Computed values

Cu3VSSe3 (space group R3m) was studied in r2SCAN, where its wavenumber of the lowest-lying optical phonon at the Brillouin zone centre (negative if imaginary) equals 77.02 cm⁻¹.